Calculated properties

Task: estimate the r2SCAN+rVV10 result for a free-standing 2D crystal of Cl$_2$Hf$_4$P$_2$S$_3$Se (remark: doubtful: it includes the strain energy of another functional's geometry).
Answer: mixing energy relative to isostructural Hf$_2$PS$_2$Cl and Hf$_2$PSe$_2$Cl sheets 3.105 meV/atom